DFT results

1. BaSrHf2O6 (space group P4/mmm), +2.25% shear strain between [001] and [110]: PBE (remark: doubtful) mh* (harmonic average over directions) 1.272 m_e
2. hexagonal MnNiGe (space group P63/mmc), -3% uniaxial strain along [1-100]: PBE unit cell dimension a 4.006 angstrom, c-axis lattice parameter 5.287 angstrom, density ρ 8.246 g/cc, mean nearest-neighbour distance 2.418 angstrom, shortest Ge nearest-neighbour distance 2.314 angstrom, largest Ge–ligand distance in the first coordination shell 2.714 angstrom; vs experimental value: unstrained MnNiGe (Ni2In type, P63/mmc): a = 4.066, c = 5.392 Å